- Cu diffusion in fcc Rh along the Σ3 (111) symmetric tilt grain boundary with tilt axis [1-10]: RPBE (remark: the same calculation in r2SCAN missed its lab check) segregation energy from its most stable site in bulk Rh (negative if bound) -0.09 eV